Relaxed structures from a DFT study of an O vacancy near the interface of amorphous SiO2 on β-Ga2O3(-201)

They can include metastable forms and reference structures, such as a clean host or a free molecule. Learned potentials proposed many of the starting structures, and made any amorphous part.

A reaction's end (Ga60H2O155Si33, charge +2), relaxed in r2SCAN:
250
Lattice="10.5862 0 0 0.3246 10.5813 0 0 0 27.0751" pbc="T T T"
Ga 4.095 6.841 0.294
Ga 7.996 0.614 0.367
Ga 10.263 2.909 0.63
Ga 1.759 4.777 0.688
O 9.781 1.127 0.847
O 3.509 5.181 0.868
O 5.816 7.186 0.9
O 8.052 9.413 0.89
O 1.416 3.051 1.147
O 8.973 6.556 1.052
O 2.076 0.346 1.224
Ga 6.377 8.853 1.287
O 10.767 8.905 1.264
O 6.949 1.651 1.427
O 3.035 8.008 1.387
O 4.112 2.399 1.485
O 6.291 4.498 1.47
O 5.139 10.124 1.523
O 9.076 3.871 1.589
O 0.84 5.979 1.713
Ga 4.553 4.108 2.219
Ga 0.148 0.097 2.274
Ga 5.315 1.229 2.329
Ga 7.441 3.257 2.3
Ga 6.577 6.128 2.333
Ga 9.034 8.47 2.259
Ga 2.471 2.11 2.41
Ga 1.477 7.562 2.422
Ga 3.52 9.623 2.397
Ga 9.694 5.473 2.531
O 7.193 8.018 2.972
O 0.786 1.53 3.336
O 1.705 9.327 3.332
O 9.519 10.068 3.267
O 2.981 3.687 3.431
O 5.08 5.696 3.41
O 10.038 7.301 3.418
O 3.482 0.756 3.459
O 5.781 2.893 3.46
O 7.954 5.334 3.458
O 6.342 0.134 3.663
O 8.514 2.312 3.686
O 4.511 8.569 3.696
O 10.697 4.409 3.775
O 2.298 6.567 3.821
Ga 8.024 0.625 4.149
Ga 10.222 2.698 4.196
Ga 1.835 4.838 4.229
Ga 6.183 9.062 4.235
Ga 4.033 6.894 4.258
Ga 1.548 9.426 5.21
Ga 3.401 0.954 5.286
Ga 5.582 3.099 5.253
Ga 7.771 5.22 5.286
Ga 9.939 7.319 5.271
O 5.067 1.441 5.904
O 7.256 3.569 5.913
O 9.438 5.673 5.937
O 1.01 7.8 5.896
O 3.201 9.872 5.887
O 0.058 0.039 6.02
O 6.58 6.412 6.038
O 8.727 8.508 5.996
O 7.88 0.727 6.053
O 2.25 2.153 6.089
O 10.077 2.819 6.09
O 4.434 4.268 6.095
O 1.666 4.936 6.114
O 3.844 7.053 6.119
O 6.009 9.178 6.078
Ga 9.4 10.039 6.992
Ga 6.091 0.371 7.077
Ga 0.693 1.567 7.063
Ga 8.296 2.462 7.076
Ga 2.884 3.685 7.095
Ga 10.497 4.559 7.107
Ga 5.042 5.806 7.086
Ga 2.072 6.686 7.085
Ga 7.199 7.919 7.064
Ga 4.231 8.816 7.109
O 7.616 9.683 8.043
O 9.485 1.208 8.095
O 3.271 5.432 8.122
O 5.45 7.576 8.101
O 2.687 8.216 8.144
O 6.769 1.854 8.223
O 1.094 3.32 8.153
O 8.939 3.951 8.204
O 0.528 6.093 8.165
O 4.887 10.359 8.168
O 10.365 8.982 8.3
O 1.671 0.513 8.352
O 3.892 2.64 8.397
O 6.069 4.761 8.358
O 8.213 6.859 8.355
Ga 9.924 7.29 8.845
Ga 1.488 9.403 8.848
Ga 3.362 0.957 8.942
Ga 5.584 3.086 8.93
Ga 7.761 5.166 8.901
Ga 7.439 9.817 9.838
Ga 9.337 1.332 9.915
Ga 5.25 7.727 9.933
Ga 0.958 3.426 10
Ga 3.119 5.553 9.952
O 4.79 6.041 10.513
O 6.96 8.153 10.49
O 9.1 10.261 10.51
O 0.383 1.796 10.617
O 2.617 3.913 10.626
O 2.003 6.805 10.725
O 9.766 7.334 10.744
O 4.186 8.96 10.732
O 1.264 9.441 10.704
O 3.154 1.15 10.783
O 5.6 3.281 10.816
O 7.631 5.232 10.82
O 10.368 4.615 10.869
O 6.152 0.209 11.104
O 8.318 2.353 11.211
Ga 7.954 7.041 11.646
Ga 0.516 6.185 11.659
Ga 2.639 8.404 11.685
Ga 10.174 9.144 11.676
Ga 5.712 4.995 11.798
Ga 1.434 0.711 11.892
Ga 8.832 4.13 11.878
Ga 6.406 2.004 12.001
Ga 3.506 2.843 11.999
Ga 4.543 10.509 11.996
O 10.346 0.156 12.677
O 6.364 6.54 12.7
O 8.55 8.61 12.666
Ga 7.269 9.881 12.732
O 2.862 10.014 12.707
O 4.735 1.633 12.771
O 0.637 7.841 12.844
Ga 9.146 1.455 12.894
O 1.911 2.311 12.928
O 4.197 4.453 12.853
O 1.401 5.152 12.993
O 8.956 5.849 12.993
O 3.533 7.302 12.98
O 6.923 3.7 13.213
O 7.46 0.943 13.306
O 9.676 3.144 13.327
O 5.619 9.43 13.282
Ga 3.058 5.683 13.614
Ga 5.216 7.694 13.599
Ga 0.839 3.544 13.746
Si 8.549 6.407 14.471
Si 0.594 7.867 14.479
Si 6.91 3.64 14.834
H 7.41 7.246 14.759
O 1.704 6.824 15.037
O 0.917 9.351 14.951
O 9.817 7.178 15.096
O 8.048 4.923 15.326
O 4.974 7.212 15.318
O 0.719 4.217 15.45
O 7.587 2.379 15.533
O 9.271 0.306 15.633
O 5.511 3.964 15.556
O 3.163 5.136 15.683
Si 1.532 5.486 15.983
Si 0.503 10.384 16.123
O 1.157 1.086 16.332
H 8.307 4.768 16.274
Si 8.103 1.122 16.423
O 3.221 2.749 16.4
Si 4.161 4.047 16.453
Si 4.918 7.978 16.711
O 3.973 9.316 16.795
O 6.852 0.256 16.938
O 6.456 8.377 17.107
Si 2.152 1.937 17.319
O 0.968 5.963 17.383
O 0.514 9.461 17.436
O 8.909 1.687 17.69
O 4.275 7.053 17.89
O 4.473 4.501 17.972
Si 6.786 9.67 18.025
O 8.159 4.152 18.078
O 3.114 0.995 18.182
O 1.344 2.897 18.346
Si 3.854 10.033 18.269
O 9.162 6.407 18.67
Si 8.461 2.719 18.83
Si 4.873 5.87 18.804
O 6.484 6.065 18.764
Si 0.2 6.26 18.789
O 5.391 9.973 18.84
Si 1.013 9.173 18.955
O 8.046 9.425 19.009
Si 7.922 5.446 19.083
O 2.61 9.389 19.101
O 0.763 7.635 19.357
O 7.071 2.254 19.517
Si 0.647 3.409 19.736
O 0.566 5.023 19.731
O 9.724 2.825 19.817
O 10.579 10.095 19.825
O 4.304 5.935 20.306
Si 9.03 9.78 20.263
O 7.933 4.909 20.591
O 8.093 0.464 21.028
Si 6.931 1.572 21.007
O 1.417 3.017 21.07
O 5.472 0.911 21.21
O 9.12 8.56 21.316
O 3.302 10.309 21.71
Si 4.393 5.606 21.922
Si 7.309 4.347 22
O 7.327 2.729 22.058
O 5.75 4.744 22.099
Si 4.149 0.818 22.151
O 3.564 2.304 22.227
O 3.034 4.801 22.301
Si 2.35 3.337 22.355
O 0.886 8.815 22.551
Si 9.827 8.679 22.781
Si 2.169 9.801 22.826
O 4.514 6.88 22.915
O 8.276 4.948 23.129
O 1.204 0.608 23.32
O 9.271 10.044 23.48
O 9.306 7.375 23.589
O 4.627 0.461 23.651
O 1.47 3.125 23.724
O 3.082 9.2 24.011
Si 8.262 6.232 24.121
O 6.717 6.621 24.247
Si 0.92 1.751 24.402
Si 5.209 7.166 24.391
Si 4.423 9.894 24.643
O 9.923 1.634 24.739
O 5.52 8.738 24.714
Si 8.996 0.272 24.881
O 8.716 5.797 25.594
O 4.258 6.636 25.573
O 7.676 0.745 25.654
O 1.653 1.461 25.835
O 9.933 9.72 25.893
O 4.081 10.517 26.102
O 0.233 7.243 26.308
O 1.812 9.392 26.329
Si 2.26 0.193 26.66
O 10.71 4.646 26.713
Si 0.375 8.798 26.682
Si 9.782 6.054 26.754

A reaction's end (Ga60H2O155Si33, charge +2), relaxed in r2SCAN:
250
Lattice="10.5862 0 0 0.3246 10.5813 0 0 0 27.0751" pbc="T T T"
Ga 4.091 6.816 0.3
Ga 7.989 0.592 0.361
Ga 10.258 2.897 0.626
Ga 1.753 4.766 0.678
O 9.768 1.119 0.844
O 3.502 5.162 0.885
O 5.813 7.165 0.9
O 8.05 9.394 0.892
O 1.411 3.043 1.143
O 8.971 6.558 1.077
O 2.054 0.341 1.218
Ga 6.373 8.834 1.271
O 10.768 8.887 1.266
O 6.947 1.638 1.418
O 3.031 7.993 1.379
O 4.111 2.385 1.474
O 6.295 4.486 1.468
O 5.134 10.107 1.502
O 9.078 3.864 1.589
O 0.836 5.968 1.703
Ga 4.556 4.09 2.216
Ga 0.146 0.084 2.266
Ga 5.312 1.211 2.313
Ga 7.443 3.241 2.293
Ga 6.582 6.114 2.335
Ga 9.034 8.445 2.252
Ga 2.469 2.096 2.399
Ga 1.474 7.549 2.418
Ga 3.517 9.608 2.383
Ga 9.699 5.459 2.54
O 7.194 7.998 2.969
O 0.786 1.517 3.326
O 1.71 9.314 3.326
O 9.521 10.048 3.257
O 3.483 0.737 3.441
O 2.991 3.663 3.431
O 5.088 5.678 3.416
O 10.053 7.289 3.417
O 5.783 2.877 3.451
O 7.961 5.323 3.462
O 6.342 0.119 3.647
O 8.517 2.298 3.676
O 4.511 8.555 3.684
O 10.707 4.396 3.775
O 2.305 6.55 3.81
Ga 8.027 0.608 4.13
Ga 10.227 2.683 4.186
Ga 1.849 4.821 4.22
Ga 4.037 6.881 4.249
Ga 6.183 9.048 4.217
Ga 5.591 3.085 5.242
Ga 1.56 9.417 5.203
Ga 3.4 0.943 5.267
Ga 7.785 5.206 5.287
Ga 9.962 7.31 5.264
O 5.069 1.423 5.881
O 7.263 3.556 5.91
O 9.453 5.669 5.935
O 1.034 7.786 5.891
O 3.215 9.858 5.877
O 0.069 0.037 5.997
O 7.891 0.706 6.03
O 6.595 6.393 6.049
O 8.75 8.492 5.994
O 2.245 2.142 6.055
O 10.083 2.817 6.076
O 4.449 4.252 6.102
O 1.699 4.93 6.106
O 3.861 7.041 6.114
O 6.019 9.156 6.062
Ga 6.103 0.347 7.041
Ga 7.217 7.907 7.049
Ga 9.42 10.041 6.981
Ga 0.696 1.557 7.054
Ga 8.316 2.445 7.063
Ga 2.886 3.665 7.075
Ga 10.514 4.545 7.089
Ga 5.05 5.795 7.087
Ga 2.103 6.674 7.084
Ga 4.243 8.804 7.101
O 7.632 9.657 8.017
O 9.502 1.218 8.088
O 1.117 3.313 8.122
O 0.565 6.071 8.142
O 5.464 7.564 8.109
O 2.708 8.204 8.149
O 6.774 1.825 8.163
O 8.946 3.962 8.183
O 3.311 5.44 8.154
O 4.907 10.336 8.157
O 1.694 0.499 8.323
O 10.401 8.976 8.261
O 3.885 2.609 8.351
O 6.061 4.752 8.374
O 8.221 6.855 8.362
Ga 5.585 3.043 8.845
Ga 9.958 7.279 8.762
Ga 1.511 9.402 8.843
Ga 3.377 0.932 8.925
Ga 7.76 5.156 8.886
Ga 7.497 9.812 9.806
Ga 9.334 1.401 9.938
Ga 5.27 7.748 9.931
Ga 1.012 3.422 9.968
Ga 3.185 5.567 9.992
O 9.159 10.282 10.423
O 6.972 8.155 10.514
O 0.422 1.802 10.579
O 2.666 3.912 10.603
O 4.862 6.08 10.632
O 9.851 7.333 10.644
O 5.524 3.185 10.721
O 1.331 9.457 10.698
O 3.176 1.132 10.765
O 10.416 4.595 10.826
O 7.558 5.294 10.835
O 2.076 6.795 10.819
O 4.209 8.954 10.762
O 8.191 2.497 10.956
O 6.193 0.188 11.058
Ga 8.133 7.079 11.495
Ga 10.242 9.222 11.607
Ga 5.785 4.805 11.667
Ga 0.515 6.176 11.68
Ga 8.893 4.021 11.813
Ga 2.682 8.397 11.758
Ga 1.457 0.737 11.873
Ga 6.51 1.979 11.918
Ga 3.573 2.81 11.942
Ga 4.569 10.51 12.001
O 8.638 8.681 12.502
Ga 7.306 9.877 12.647
O 10.39 0.185 12.667
O 4.816 1.617 12.723
O 2.887 10.026 12.729
O 4.263 4.455 12.778
O 9.141 5.764 12.781
O 0.609 7.872 12.814
O 1.973 2.322 12.899
O 1.454 5.164 13.005
O 6.856 3.724 13.071
O 3.675 7.299 13.077
O 7.523 0.933 13.233
O 9.709 3.032 13.284
O 6.905 6.815 13.285
O 5.675 9.45 13.282
Ga 9.264 1.273 13.535
Ga 3.128 5.65 13.574
Ga 0.861 3.537 13.698
Ga 5.3 7.772 13.812
Si 8.286 6.301 14.094
Si 10.822 7.91 14.415
Si 6.831 3.836 14.742
O 9.291 7.396 14.756
O 0.609 9.384 14.942
O 7.83 5.088 15.045
O 1.225 6.863 15.114
O 7.455 2.517 15.438
O 0.676 4.136 15.415
O 5.375 4.096 15.413
O 9.263 0.649 15.48
O 4.982 7.233 15.484
O 3.024 5.316 15.599
Si 1.333 5.488 15.949
Si 0.444 10.504 16.083
O 1.163 1.154 16.23
O 3.126 2.948 16.346
Si 8.026 1.362 16.396
Si 4.082 4.24 16.371
H 8.222 6.484 16.772
Si 4.877 8.08 16.828
O 3.905 9.397 16.802
O 6.878 0.382 16.93
H 7.811 7.086 16.873
O 6.401 8.556 17.15
Si 2.102 2.069 17.244
O 0.804 5.821 17.408
O 0.352 9.679 17.441
O 8.899 1.858 17.635
O 4.441 4.687 17.881
O 3.117 1.153 18.068
O 4.256 7.226 18.062
Si 6.748 9.845 18.054
O 8.049 4.208 18.236
Si 3.796 10.19 18.237
O 1.26 2.938 18.314
O 5.332 10.164 18.819
Si 8.44 2.781 18.883
Si 4.847 5.956 18.866
O 6.448 6.173 18.904
Si 10.772 6.262 18.851
Si 0.939 9.275 18.919
O 9.162 6.423 18.968
O 7.977 9.543 19.054
O 2.515 9.602 19.052
Si 7.866 5.488 19.226
O 0.805 7.698 19.196
O 7.103 2.16 19.556
Si 0.648 3.447 19.749
O 0.655 5.066 19.817
O 9.718 2.878 19.853
O 10.513 10.108 19.873
Si 8.973 9.786 20.326
O 4.249 5.879 20.358
O 7.821 4.924 20.727
O 1.447 2.968 21.04
Si 6.898 1.538 21.059
O 8.047 0.422 21.171
O 5.418 0.907 21.206
O 9.091 8.517 21.317
O 3.265 10.291 21.721
Si 4.33 5.578 21.978
O 7.251 2.694 22.117
Si 7.22 4.309 22.105
Si 4.117 0.794 22.169
O 5.659 4.694 22.223
O 3.527 2.274 22.312
Si 2.307 3.308 22.372
O 2.964 4.783 22.353
O 0.866 8.765 22.55
Si 9.808 8.608 22.782
Si 2.136 9.769 22.833
O 4.465 6.876 22.943
O 1.151 0.565 23.33
O 8.204 4.854 23.251
O 9.239 9.949 23.506
O 4.642 0.396 23.64
O 9.307 7.284 23.57
O 1.377 3.095 23.706
O 3.056 9.183 24.021
Si 8.23 6.197 24.154
O 6.7 6.649 24.232
Si 0.844 1.721 24.39
Si 5.177 7.144 24.414
O 9.847 1.594 24.709
Si 4.392 9.879 24.659
O 5.462 8.706 24.805
Si 8.948 0.219 24.878
O 8.663 5.817 25.648
O 4.245 6.563 25.586
O 7.626 0.683 25.653
O 1.565 1.454 25.837
O 9.918 9.711 25.918
O 4.039 10.565 26.086
O 0.222 7.229 26.308
O 1.802 9.379 26.327
Si 2.217 0.2 26.651
O 10.694 4.638 26.709
Si 0.368 8.782 26.684
Si 9.77 6.049 26.772

A reaction's end (Ga60H2O155Si33, charge +2), relaxed in r2SCAN:
250
Lattice="10.5862 0 0 0.3246 10.5813 0 0 0 27.0751" pbc="T T T"
Ga 4.096 6.841 0.285
Ga 7.997 0.611 0.357
Ga 10.261 2.908 0.626
Ga 1.756 4.777 0.685
O 9.778 1.129 0.851
O 3.506 5.183 0.867
O 5.814 7.185 0.903
O 8.05 9.414 0.895
O 1.414 3.05 1.145
O 8.971 6.557 1.063
O 2.07 0.343 1.228
Ga 6.375 8.852 1.282
O 10.767 8.896 1.274
O 6.951 1.647 1.424
O 3.038 8.005 1.389
O 4.112 2.399 1.482
O 6.291 4.498 1.47
O 5.14 10.123 1.532
O 9.078 3.868 1.596
O 0.841 5.972 1.724
Ga 4.551 4.109 2.213
Ga 0.146 0.098 2.272
Ga 5.316 1.23 2.325
Ga 7.44 3.254 2.296
Ga 6.576 6.129 2.334
Ga 9.031 8.468 2.26
Ga 2.469 2.109 2.405
Ga 1.476 7.562 2.418
Ga 3.516 9.623 2.397
Ga 9.692 5.471 2.536
O 7.19 8.018 2.976
O 0.783 1.531 3.338
O 1.702 9.329 3.333
O 9.519 10.065 3.271
O 2.98 3.688 3.428
O 5.08 5.695 3.413
O 10.033 7.3 3.423
O 3.478 0.759 3.458
O 5.779 2.893 3.457
O 7.951 5.335 3.462
O 6.338 0.139 3.668
O 8.507 2.313 3.692
O 4.504 8.573 3.702
O 10.69 4.412 3.786
O 2.294 6.572 3.825
Ga 8.022 0.623 4.147
Ga 10.217 2.698 4.194
Ga 1.833 4.84 4.221
Ga 6.178 9.065 4.23
Ga 4.03 6.895 4.253
Ga 5.577 3.1 5.247
Ga 1.539 9.435 5.206
Ga 3.39 0.962 5.282
Ga 7.767 5.22 5.287
Ga 9.935 7.322 5.271
O 5.056 1.445 5.904
O 7.247 3.573 5.919
O 9.428 5.682 5.949
O 1.004 7.808 5.898
O 3.191 9.88 5.887
O 0.048 0.05 6.016
O 6.58 6.412 6.047
O 8.724 8.509 6.005
O 7.871 0.723 6.053
O 2.237 2.161 6.083
O 10.063 2.827 6.091
O 4.432 4.271 6.094
O 1.665 4.943 6.109
O 3.844 7.059 6.117
O 6.004 9.18 6.076
Ga 9.394 10.049 6.992
Ga 6.084 0.369 7.07
Ga 0.679 1.578 7.062
Ga 8.29 2.464 7.077
Ga 2.874 3.693 7.086
Ga 10.491 4.561 7.103
Ga 5.037 5.808 7.082
Ga 2.073 6.691 7.076
Ga 7.196 7.922 7.064
Ga 4.225 8.822 7.101
O 9.472 1.218 8.102
O 3.273 5.442 8.121
O 5.449 7.582 8.103
O 2.684 8.221 8.142
O 7.601 9.674 8.053
O 6.763 1.85 8.209
O 1.08 3.331 8.152
O 8.925 3.961 8.214
O 0.531 6.093 8.157
O 4.877 10.363 8.163
O 1.662 0.521 8.336
O 10.362 8.99 8.286
O 3.88 2.649 8.381
O 6.056 4.771 8.37
O 8.201 6.872 8.382
Ga 9.93 7.296 8.814
Ga 1.482 9.415 8.831
Ga 3.349 0.968 8.92
Ga 5.577 3.078 8.899
Ga 7.748 5.174 8.91
Ga 7.432 9.807 9.847
Ga 9.314 1.354 9.929
Ga 3.104 5.563 9.949
Ga 5.237 7.737 9.923
Ga 0.921 3.449 10
O 4.776 6.063 10.536
O 9.095 10.265 10.496
O 0.376 1.807 10.604
O 2.593 3.923 10.612
O 6.933 8.143 10.555
O 1.987 6.812 10.715
O 9.795 7.358 10.711
O 4.176 8.964 10.726
O 1.258 9.464 10.688
O 3.137 1.163 10.759
O 5.597 3.257 10.78
O 10.322 4.629 10.875
O 7.571 5.279 10.85
O 6.143 0.21 11.098
O 8.307 2.366 11.226
Ga 8.072 7.067 11.592
Ga 5.685 4.931 11.727
Ga 0.51 6.183 11.671
Ga 2.607 8.42 11.661
Ga 10.184 9.178 11.674
Ga 1.423 0.73 11.885
Ga 8.792 4.139 11.931
Ga 4.534 10.547 11.946
Ga 6.412 2.03 12.036
Ga 3.479 2.85 11.988
O 8.558 8.636 12.628
O 10.343 0.176 12.675
O 4.72 1.652 12.745
Ga 7.264 9.886 12.711
O 2.864 10.027 12.685
O 4.184 4.459 12.817
O 6.2 6.533 12.824
O 0.64 7.856 12.835
O 1.901 2.315 12.92
O 8.959 5.915 12.942
Ga 9.14 1.46 12.967
O 1.4 5.145 12.984
O 3.47 7.314 12.975
O 6.932 3.716 13.177
O 7.448 0.936 13.311
O 9.681 3.153 13.345
O 5.6 9.501 13.273
Ga 3.053 5.67 13.627
H 6.506 6.137 13.653
Ga 5.015 7.883 13.697
Ga 0.843 3.544 13.765
Si 8.593 6.367 14.515
Si 0.617 7.869 14.479
H 7.524 7.356 14.612
Si 7.014 3.744 14.862
O 1.739 6.824 15.023
O 0.935 9.355 14.95
O 9.869 7.157 15.101
O 7.972 5.032 15.198
O 4.982 7.241 15.352
O 7.643 2.412 15.496
O 5.538 3.96 15.511
O 0.77 4.213 15.457
O 9.3 0.345 15.6
O 3.201 5.144 15.658
Si 1.566 5.491 15.988
Si 0.521 10.407 16.113
O 1.188 1.102 16.301
Si 8.133 1.166 16.407
O 3.245 2.763 16.386
Si 4.211 4.046 16.426
Si 4.943 7.993 16.767
O 3.985 9.322 16.81
O 6.884 0.279 16.916
O 6.478 8.405 17.13
Si 2.167 1.959 17.301
O 1.014 5.971 17.387
O 0.529 9.498 17.435
O 8.942 1.673 17.695
O 4.505 4.506 17.948
O 4.298 7.058 17.924
Si 6.813 9.716 18.026
O 3.118 1.015 18.175
O 8.137 4.097 18.16
O 1.348 2.906 18.329
Si 3.865 10.059 18.277
O 9.175 6.387 18.677
Si 4.905 5.854 18.813
O 6.505 6.068 18.784
Si 0.208 6.252 18.782
O 5.409 10.019 18.832
Si 8.478 2.681 18.858
Si 1.025 9.18 18.951
O 8.06 9.466 19.024
Si 7.939 5.416 19.09
O 2.623 9.405 19.104
O 0.773 7.638 19.334
O 7.101 2.158 19.539
Si 0.656 3.401 19.73
O 0.576 5.015 19.726
O 9.75 2.785 19.843
O 10.598 10.09 19.84
O 4.319 5.895 20.311
Si 9.052 9.773 20.284
O 7.941 4.934 20.628
Si 6.959 1.531 21.043
O 8.128 0.431 21.102
O 1.446 3.013 21.056
O 5.504 0.862 21.256
O 9.145 8.532 21.315
O 3.326 10.279 21.728
Si 4.408 5.586 21.929
Si 7.321 4.334 22.012
O 7.338 2.715 22.069
O 5.76 4.726 22.132
Si 4.165 0.799 22.169
O 3.582 2.286 22.21
Si 2.369 3.321 22.346
O 3.049 4.786 22.319
O 0.907 8.781 22.557
Si 9.848 8.645 22.781
Si 2.184 9.774 22.832
O 4.521 6.874 22.91
O 8.282 4.911 23.164
O 1.208 0.58 23.317
O 9.295 10.002 23.496
O 9.328 7.341 23.592
O 4.609 0.472 23.687
O 1.484 3.099 23.713
O 3.087 9.183 24.032
Si 8.268 6.213 24.124
O 6.728 6.624 24.237
Si 0.93 1.73 24.391
Si 5.218 7.162 24.382
O 9.935 1.613 24.738
O 5.53 8.733 24.715
Si 4.425 9.883 24.66
Si 9.004 0.255 24.879
O 7.68 0.739 25.644
O 8.7 5.798 25.613
O 4.27 6.631 25.569
O 1.664 1.446 25.829
O 9.924 9.718 25.921
O 4.085 10.489 26.128
O 0.232 7.235 26.318
O 1.808 9.381 26.337
Si 2.26 0.181 26.662
O 10.704 4.644 26.718
Si 0.372 8.79 26.689
Si 9.774 6.052 26.76
